Calculated properties

## hexagonal AlN in P63mc, substitutional Ti on the Al site at a perfect basal ⟨a⟩ screw dislocation, Burgers vector 1/3⟨11-20⟩, line along ⟨11-20⟩, core structure: shuffle set, in the middle of a six-membered ring, one defect per 12.4 Å of line
DFT (r2SCAN) results
remark: this method missed its lab check in Si
defect–dislocation interaction energy, attraction counted as positive, Fermi energy 0.28 eV above the valence band edge: 0.70 eV
defect–dislocation interaction energy, attraction counted as positive, Fermi energy 4.6 eV above the valence band edge: 1.97 eV

## gaseous NFBr2, name: dibromofluoroamine
binary-encounter-Bethe (BEB) theory on G0W0 levels//ωB97X-D3(BJ) results
remark: not checked against measurements
total EI cross section (12 eV): 0.310 Å²
total EI cross section (15 eV): 1.72 Å²
total EI cross section (20 eV): 4.07 Å²
total EI cross section (30 eV): 7.39 Å²
total EI cross section (50 eV): 10.2 Å²
total EI cross section (70 eV): 10.8 Å²

## amorphous indium gallium zinc oxide with an atomic ratio of In:Ga:Zn = 3:2:1, In atom (bonded to 6 O at 2.07 to 2.32 Å), defect-free, melt-quenched sample 6
r2SCAN with semicore states results
remark: such values missed their lab check, which had only other elements; a learned potential made the glass
QCC C_Q for In-115: -267 MHz

## cubic Pd in Fm-3m, He at a vacancy trap site
DFT (r2SCAN) results
remark: not checked against measurements; run without spin, though r2SCAN would give the crystal moments
log₁₀ cv for 50% He trapping at 100 °C (cv in vacancies per host atom): -35.2
log₁₀ cv for 50% He trapping at 400 °C (cv in vacancies per host atom): -19.0
log₁₀ cv for 50% He trapping at 800 °C (cv in vacancies per host atom): -11.5

## Mo3Si in Pm-3n, Sb migration by the vacancy mechanism, on Mo's site, paired with a vacancy of Mo
DFT (r2SCAN) results
remark: this method missed its lab check; an upper bound
Q at fixed vacancy concentration: 1.38 eV

## shorted FeCAP made of (001)-oriented Pca21 HfO2 and (111)-oriented, titanium-terminated TiN electrodes, 8 cation planes thick, rock-salt TiN strained to fit the film, abrupt single-domain model, polarization counted from cubic fluorite, with 1/2 O removed for each outermost cation at its top interface, polarized toward the top interface
spin-polarized r2SCAN+rVV10 on geometries relaxed without spin results
remark: not checked against measurements; includes any change in the interface's reconstruction
ΔE vs. stoichiometric interface (ref. O2, 0 K, no correction): 5.71 eV per O removed

## Si-rich a-SiN:H with 13 at.% H (Si52N56H16 model), reaction Si-H + NH3 → Si-NH2 + H2 of one molecule with one Si-H bond, representative 1.49 Å bond, attacked Si with 1 H, 2 N and 1 Si neighbours, leaving H with 1 Si neighbours
r2SCAN on r2SCAN+rVV10 geometries results
remark: barely checked against measurements; the glass is a bond-switching model; probably about 0.2 eV too low, to judge by coupled cluster on molecules; a higher saddle may lie on the way
transition-state energy relative to the gas-phase molecule and pristine glass: 1.76 eV
E_act with respect to the molecule's most favorable state next to the bond: 0.50 eV

## Ta(CH3OH)(CH3O)4N adsorbed on N-terminated ε-TaN(10-11)
r2SCAN+rVV10//rev-vdW-DF2 results
remark: the same calculation in rev-vdW-DF2 missed its lab check; some starts fell apart, so it may be short-lived
ΔE_form, energy zero set by solid Ta and CH4, H2O, NH3 and H2 gases: -2.88 eV

## (2×2)-O/Ir(111), 0.25 ML in fcc hollow sites, band of the C-H stretch of CH bonded to two C and Pt (3 modes per cell) at the reacting site after the step Pt(MeCp)Me3 → C9H15Pt* + H* (Pt(MeCp)Me3 dissociates at a C-H bond of the ring's methyl), cell covering 1.0 square nanometres
r2SCAN+rVV10 results
remark: not checked against measurements; the product may have lower forms
per-cell infrared absorption intensity for light polarized normal to the surface: 0.3 km/mol

## hydroxylated alpha-Al2O3 (1-102) carrying 4.1 × 10¹⁴ terminal and 4.1 × 10¹⁴ bridging OH per cm², band of the umbrella of CH3 bonded to Si (3 modes per cell) at the reacting site after the step O-H* + SiMe3(NMe2) → O-SiMe3* + HNMe2, cell covering 1.2 square nanometres
r2SCAN+rVV10 results
remark: such values missed their lab check in r2SCAN+rVV10; the product may have lower forms
harmonic frequency ω of the band's lowest-frequency mode: 1250 cm^-1
highest harmonic frequency in the band: 1262 cm^-1
harmonic infrared absorption frequency for surface-normal polarisation: 1262 cm^-1
harmonic vibrational frequency (E ∥ surface): 1254 cm^-1

## monoclinic HfO2 in P21/c, La_Hf–Cu_i complex, net magnetization 0 μB (q = 0), 1 μB (q = -1), metastable geometry for q = 0
DD-r2SCAN results
remark: one charge is never the lowest (negative U); from an extrapolated curve; such values missed their lab check
relaxation energy in charge state -1, from the equilibrium geometry of charge state 0: 1.10 eV
Huang–Rhys factor in charge state -1, starting from the geometry of charge state 0: 30

## β-Ga2O3, Ca_Ga–Li_Ga complex, charge 0, spin 1/2, on the Ga site with 4 O at a mean 1.84 Å and the Ga site with 6 O at a mean 2.00 Å, about C1 symmetry, nucleus: Ca with 6 O at 2.15 to 2.44 Å, part of the defect, 2.43 Å from the atom with the most spin
hybrid DFT (HSE06) results
remark: the isotropic part lacks core polarization
a_iso for calcium-43: 0.96 MHz
anisotropic ⁴³Ca hyperfine constant b (A∥ = a + 2b): -0.24 MHz

## H-terminated 4H-SiC(000-1) (one H per top C atom) after adsorption of 6.1 HF per nm², removal of one surface atom as CF4(g), simulation cell with a 0.98 nm² cross-section parallel to the surface
HSE06//r2SCAN+rVV10 results
remark: not checked against measurements; a rebuilt layer, which a real surface needn't reach; an upper bound; on the hexagonally stacked one of this polytype's two terraces
energy of removal at the most favourable site found, using surface ligands where any are needed: 9.66 eV

## reaction Ni(tmeda)Cl* → NiCl* + tmeda* on Ni/Si-terminated NiSi(010) (axes b < a < c), tmeda: tetramethylethylenediamine
rev-vdW-DF2 results
remark: the saddle has no imaginary mode on a rigid slab; the surface itself rearranges
TS Ni···N distance (bond cleavage): 2.29 angstrom
Q_ads^TS (Bader, net): -0.31 e
ZPE difference between transition state and initial state: -0.02 eV

## breaking of the Si–O bond of Si(CH3)2–O by the HF2⁻ ion in aqueous solution, in the Si(CH3)2O(SiH2O) ring representing a low-k organosilicate, 3 additional explicit water molecules, 1 M etchant, associative mechanism
ωB97M-V/C-PCM//B3LYP-D4 results
remark: this method missed its lab check; no saddle was found, so a constrained structure stands in for it
Gibbs energy at 25 °C of the second transition state, where the silicon–oxygen bond breaks, referenced to infinitely separated reactants: 16.5 kJ mol⁻¹

## amorphous indium gallium zinc oxide with an atomic ratio of In:Ga:Zn = 3:1:1, O atom (bonded to 3 In and 1 Zn; 2.97 Å from the defect) at an O vacancy with one H 4.0 Å away (charge -1; as H on metal; the missing O was bonded to 2 In and 2 Zn; the metals nearest to the vacant site are Ga at 1.6 Å, In at 1.6 Å, Zn at 2.1 Å, Ga at 3.2 Å and Zn at 3.4 Å)
HSE06 on r2SCAN geometries results
remark: such values missed their lab check; a learned potential made the glass; it may ionize in a larger cell; metals trap two of the electrons, and in HSE06 such forms are almost never as stable as charge +1
C_Q (e²qQ/h) of ¹⁷O: 3.04 MHz

## pristine Ge(001)(2×1), band of the twist of SiH2 bonded to C and Ge (mixed with the rock of CH3 bonded to Si; one mode per cell) at the reacting site after the step SiH3CH3(g) → SiH2CH3* + H* (at the two atoms of one dimer (bare Ge and bare Ge)), cell covering 2.6 square nanometres
DFT (PBEsol) results
remark: not checked against measurements; the product may have lower forms
per-cell infrared absorption intensity for light polarized normal to the surface: 0.0 km/mol

## hexagonal GaN, In_Ga–V_N complex, charge 0, spin 1/2, about Cs symmetry, nucleus: Ga with 4 N at 1.93 to 1.95 Å, 3.14 Å from the atom with the most spin
hybrid DFT (HSE06) results
⁶⁹Ga quadrupole coupling constant: 3.06 MHz
asymmetry parameter of the electric-field-gradient (EFG) tensor: 0.82
site spin magnetisation (Voronoi-cell integration): 0.012 electrons
integrated s spin density inside the atomic PAW sphere: 0.004 electrons
p-orbital spin population in the atom's PAW sphere: 0.006 electrons
d contribution to the site's PAW-sphere spin magnetisation: 0.002 electrons

## gaseous Ru(CO)3(N2), name: tricarbonyl(dinitrogen)ruthenium
G0W0@ωB97X-D3(BJ)//ωB97X-D3(BJ) results
remark: not checked against measurements
ionisation energy of occupied level 1, counted from the highest, degenerate levels grouped: 7.8 eV
ionisation energy of occupied level 2, counted from the highest, degenerate levels grouped: 8.2 eV
ionisation energy of occupied level 3, counted from the highest, degenerate levels grouped: 8.9 eV
ionisation energy of occupied level 4, counted from the highest, degenerate levels grouped: 9.9 eV
ionisation energy of occupied level 5, counted from the highest, degenerate levels grouped: 14.3 eV
ionisation energy of occupied level 6, counted from the highest, degenerate levels grouped: 15.0 eV

## hexagonal ZrB2 in P6/mmm, Ag_B
RPBE on r2SCAN geometries results
remark: not checked against measurements; may not be converged with the cell's size
Ag impurity formation energy, referenced to bulk Ag and bulk B: 5.54 eV

## Si30B8O72 model of borosilicate glass with four B for every 15 Si, reaction B-O + HCl → B-Cl + H-O of one molecule with one B-O bond, at a representative 1.36 Å B–O bond, attacked B coordinated by 3 O, leaving O by 1 B and 1 Si, B–O–Si angle 149°
PBE0-D3(BJ) on r2SCAN+rVV10 geometries results
remark: not checked against measurements; the glass is a bond-switching model
energy of the molecular precursor state relative to the gas-phase molecule plus the empty glass: -0.23 eV

## amorphous indium gallium zinc oxide with an atomic ratio of In:Ga:Zn = 1:3:2, H atom (of a hydroxyl; nearest O at 0.968 and 2.25 Å; its O has Ga at 1.88 Å (which has 5 O), In at 2.59 Å (6 O)) at interstitial H (charge +1; as a hydroxyl; nearest metals Ga at 2.4 Å, Zn at 2.6 Å, In at 3.0 Å, Ga at 3.1 Å and Zn at 3.3 Å)
HSE06 on r2SCAN geometries results
remark: such values missed their lab check, which had only other elements; a learned potential made the glass
NQCC C_Q for ²H: 0.295 MHz
EFG tensor asymmetry: 0.09

## Sc substituting for one Co atom in the outermost layer of the ferromagnetic Co(0001) surface
BEEF-vdW on rescaled rev-vdW-DF2 geometries results
remark: the same calculation in rev-vdW-DF2 missed its lab check on pure metals
E_f(Sc_Co) vs. solid Sc and FM bulk Co: -1.01 eV
E_segr from a like site at 4.0 Å depth to this site (negative if exothermic): -1.14 eV

## reaction Al(CH3CH(CH2)CH3)* + H* → Al* + CH3CH(CH3)CH3* on Al-terminated D023-ZrAl3(110)
r2SCAN+rVV10//rev-vdW-DF2 results
remark: the same calculation in rev-vdW-DF2 missed its lab check
activation barrier with respect to the separately adsorbed reactants: 1.86 eV

## the reaction NiCp2(g) + 20 N2O(g) → Ni(s) + 10 CO2(g) + 5 H2(g) + 20 N2(g)
rev-vdW-DF2 results
remark: this method missed its lab check, putting depositions too far uphill
ZPE-uncorrected reaction energy (electronic energies only): -47.12 eV
Gibbs free energy of reaction at 200 °C and 1 bar partial pressure of each gas: -58.13 eV
Gibbs free energy of reaction at 300 °C and 1 bar partial pressure of each gas: -60.07 eV
Gibbs free energy of reaction at 400 °C and 1 bar partial pressure of each gas: -62.07 eV

## quartz (SiO2) in P3221, Ge_Si–Hf_Si complex, charge state -1, total spin 1/2, approximate point group C1
DD-PBE0 on HSE06 geometries results
remark: a lower, rearranged state exists
total net spin on germanium atoms: 0.56 electrons
total net spin on hafnium atoms: 0.00 electrons
total net spin on oxygen atoms: 0.43 electrons
total net spin on silicon atoms: 0.02 electrons

## gaseous CBr3, name: tribromomethyl radical
binary-encounter-Bethe (BEB) theory on G0W0 levels//ωB97X-D3(BJ) results
remark: not checked against measurements
Maxwellian electron-impact ionization rate coefficient at Te = 2 eV: 5.2e-16 m³/s
Maxwellian electron-impact ionization rate coefficient at Te = 3 eV: 4e-15 m³/s
Maxwellian electron-impact ionization rate coefficient at Te = 5 eV: 2.4e-14 m³/s
Maxwellian electron-impact ionization rate coefficient at Te = 10 eV: 1.2e-13 m³/s

## Si-terminated HfSi(210) slab with SiH2OCH3 adsorbed (bulk axes b < c < a)
r2SCAN+rVV10//rev-vdW-DF2 results
remark: the same calculation in rev-vdW-DF2 missed its lab check
formation energy w.r.t. CH4(g) + H2O(g) + SiH4(g) + H2(g): -1.05 eV

## Ta2O5 with an amorphous structure, one triplet O2 molecule, min.-energy site, 1 cell, d(center–nearest atom) = 2.45 Å in pristine glass, min. contact d(O···O) = 2.60 Å
r2SCAN+rVV10 results
remark: not checked against measurements; a learned potential made the glass; the search can miss sites where the gas takes an electron or reacts
gas insertion energy E_ins (w.r.t. the free gas, negative for binding): 0.00 eV
zero-point vibrational energy (ZPVE) correction to the solution energy: 0.05 eV

## the aqueous cleavage of the Si-O bond of Si(OSiH3)3-OH (a cluster model of SiO2) by HO2⁻ (keeping its O-O bond), 3 further explicit waters, etchant at 1 mol/L, associative path
LC-ωPBE-D3(BJ)/SMD//B3LYP-D4 results
remark: this method missed its lab check
ΔG(separated reactants → product complex) at 25 °C: 20.6 kJ mol⁻¹

## Ti_Ru in a-Ru72B28, averaged over sites
RPBE on r2SCAN geometries results
remark: not checked against measurements; a learned potential made the glass; some hops differ from the host atom's; only 1 site gave a value; sites were chosen for an easy hop of the host's atom
solute–vacancy binding energy for an adjacent Ru vacancy (positive = attraction): 0.03 eV

## adsorbate-free wurtzite-type ZnO(10-10), surface Zn atom (bonded to 3 O, and to O of the adsorbate; level with the adsorbate-free surface's top heavy atom; Zn-O 1.93 to 2.07 Å, Zn-adsorbate O 1.94 Å) beside reacted HCOOH (split into CHO2 (on Zn) and H (on O)), adsorption density 0.75 nm⁻²
PBEsol ΔSCF on r2SCAN+rVV10 geometries results
remark: its calibration, in a metal, may not carry over; other products may be lower
EB(Zn 2p3/2) (adsorbate-free surface E_vac = 0, calibrated to one experimental line): 1026.67 eV